DFT results

C segregated to the Σ3 (112)[11̄0] coherent twin STGB in body-centred cubic Mo (interstitial solute, 8.22×10¹⁴ atoms/cm²) was studied in PBEsol + Landauer transport (remark: the same calculation in r2SCAN missed its lab check on pure metals' clean boundaries), where its ΔRA relative to the clean boundary equals 0.383 fΩ m², its areal resistance equals 1.02 fΩ m², its R̄ equals 56.0 % and its area-normalized Landauer conductance equals 0.5461 ×10¹⁵ S/m².
Within LAK + Landauer transport, N solute at the Cu Σ5(210)[001] STGB (fcc) (interstitial solute, 7.0×10¹⁴ atoms/cm²) (remark: the same calculation in r2SCAN missed its lab check on pure metals' clean boundaries) is found to have a ΔRA relative to the clean boundary of 1.36 fΩ m², an areal resistance of 1.51 fΩ m², a R̄ of 63.5 % and an area-normalized Landauer conductance of 0.4215 ×10¹⁵ S/m².
oxygen incorporated interstitially at a Σ = 5 symmetric tilt boundary ((310) boundary plane, [001] rotation axis) in NiAl with the CsCl structure (solute coverage 1.29 atoms/nm²) was studied in r2SCAN + Landauer transport (remark: this method missed its lab check on pure metals' clean boundaries), where its ΔRA relative to the clean boundary equals 0.080 fΩ m², its areal resistance equals 0.655 fΩ m², its R̄ equals 39.6 % and its area-normalized Landauer conductance equals 0.6046 ×10¹⁵ S/m².
Within r2SCAN + Landauer transport, Al at the Σ3 (111)[1-10] symmetric tilt grain boundary (coherent twin) in fcc Ir (substituting for Ir, 5.21 solute atoms per nm²) (remark: this method missed its lab check on pure metals' clean boundaries; may not be converged) is found to have a ΔRA relative to the clean boundary of 0.554 fΩ m², an areal resistance of 0.652 fΩ m², a R̄ of 55.3 % and an area-normalized Landauer conductance of 0.8476 ×10¹⁵ S/m².
Within r2SCAN + Landauer transport, Si substituting for Sc at the Σ3 (112)[1-10] symmetric tilt grain boundary in L12 Al3Sc (solute coverage 0.61 atoms/nm²) (remark: this method missed its lab check on pure metals' clean boundaries; may not be converged) is found to have a ΔRA relative to the clean boundary of 0.030 fΩ m², an areal resistance of 1.81 fΩ m², a R̄ of 50.4 % and an area-normalized Landauer conductance of 0.2786 ×10¹⁵ S/m².
Mo substituting for Si at the asymmetric 60° grain boundary (-9 3 4)/(-5 -1 20) in C11b MoSi2 (3.32 antisites per square nanometer, most stable of the structures examined) was studied in LAK + Landauer transport (remark: the same calculation in r2SCAN missed its lab check on pure metals' clean boundaries; includes any change in the boundary's own structure; sensitive to the cell, as the crystal has few channels; may not be converged), where its ΔRA relative to the clean boundary equals 7.5 fΩ m².
Within LAK + Landauer transport, F at the (101̄1)[12̄10] symmetric tilt grain boundary in hcp Ru (substitutional solute on the Ru site, 2.53 atoms nm⁻²) (remark: the same calculation in r2SCAN missed its lab check on pure metals' clean boundaries) is found to have a ΔRA relative to the clean boundary of 0.366 fΩ m², an areal resistance of 0.653 fΩ m², a R̄ of 51.6 % and an area-normalized Landauer conductance of 0.7893 ×10¹⁵ S/m².
Within r2SCAN + Landauer transport, Si solute at the Rh Σ5(310)[001] STGB (fcc) (substitutional solute on the Rh site, 4.38 atoms nm⁻²) (remark: this method missed its lab check on pure metals' clean boundaries; may not be converged) is found to have a ΔRA relative to the clean boundary of 0.101 fΩ m², an areal resistance of 0.626 fΩ m², a R̄ of 59.7 % and an area-normalized Landauer conductance of 0.9534 ×10¹⁵ S/m².
O at the Σ3 (111)[1-10] symmetric tilt grain boundary in bcc W (interstitial, 1.44 solute atoms per nm²) was studied in PBEsol + SOC + Landauer transport (remark: the same calculation in r2SCAN missed its lab check on pure metals' clean boundaries; may not be converged), where its ΔRA relative to the clean boundary equals -0.050 fΩ m², its areal resistance equals 1.39 fΩ m², its R̄ equals 52.3 % and its area-normalized Landauer conductance equals 0.3764 ×10¹⁵ S/m².
Within r2SCAN + Landauer transport, S replacing Si at a (011) twin boundary in NiSi (MnP-type) (solute coverage 1.51 atoms/nm²) (remark: this method missed its lab check on pure metals' clean boundaries; may not be converged) is found to have a ΔRA relative to the clean boundary of -0.020 fΩ m², an areal resistance of 1.81 fΩ m², a R̄ of 50.5 % and an area-normalized Landauer conductance of 0.2787 ×10¹⁵ S/m².
substitutional Cu on Ru sites at the Σ3 (112)[11̄0] STGB in CsCl-structured RuAl (solute coverage 2.29 atoms/nm²) was studied in LAK + Landauer transport (remark: the same calculation in r2SCAN missed its lab check on pure metals' clean boundaries; may not be converged), where its ΔRA relative to the clean boundary equals 0.292 fΩ m², its areal resistance equals 0.989 fΩ m², its R̄ equals 57.4 % and its area-normalized Landauer conductance equals 0.5809 ×10¹⁵ S/m².
P substituting for Ti at the (113) twin boundary in C54 TiSi2 (1.4 solute atoms per nm², with a the shortest axis and c the longest) was studied in r2SCAN + Landauer transport (remark: this method missed its lab check on pure metals' clean boundaries; may not be converged), where its ΔRA relative to the clean boundary equals 0.51 fΩ m², its areal resistance equals 2.18 fΩ m², its R̄ equals 56.7 % and its area-normalized Landauer conductance equals 0.2601 ×10¹⁵ S/m².
Within LAK + Landauer transport, Cl substituting for Co at the Σ5 (310)[001] symmetric tilt grain boundary in fluorite CoSi2 (1.12 solute atoms per nm²) (remark: the same calculation in r2SCAN missed its lab check on pure metals' clean boundaries; a lower structure may exist; may not be converged) is found to have a ΔRA relative to the clean boundary of 0.020 fΩ m², an areal resistance of 2.49 fΩ m², a R̄ of 66.2 % and an area-normalized Landauer conductance of 0.2660 ×10¹⁵ S/m².
Within r2SCAN + Landauer transport, substitutional P on Al sites at the θ-CuAl₂ (101)[010] symmetric tilt boundary (solute coverage 4.34 atoms/nm²) (remark: this method missed its lab check on pure metals' clean boundaries; a lower structure of the clean boundary exists; may not be converged) is found to have a ΔRA relative to the clean boundary of 0.495 fΩ m², an areal resistance of 1.16 fΩ m², a R̄ of 53.2 % and an area-normalized Landauer conductance of 0.4574 ×10¹⁵ S/m².
the Ir-substituted (Al site) asymmetric 52.2° Σ75 (3 4̄ 0)/(2 1̄1 10) boundary in IrAl (CsCl type) (1.49 antisites per square nanometer, most stable of the structures examined) was studied in PBEsol + Landauer transport (remark: the same calculation in r2SCAN missed its lab check on pure metals' clean boundaries; includes any change in the boundary's own structure; a lower structure may exist; may not be converged), where its ΔRA relative to the clean boundary equals -0.88 fΩ m².
Ti at the Σ11 (113)[11̄0] symmetric tilt grain boundary in fcc Al (substitutional solute on the Al site, 7.56 atoms nm⁻²) was studied in r2SCAN + Landauer transport (remark: this method missed its lab check on pure metals' clean boundaries; may not be converged), where its ΔRA relative to the clean boundary equals 0.969 fΩ m², its areal resistance equals 1.32 fΩ m², its R̄ equals 65.4 % and its area-normalized Landauer conductance equals 0.4973 ×10¹⁵ S/m².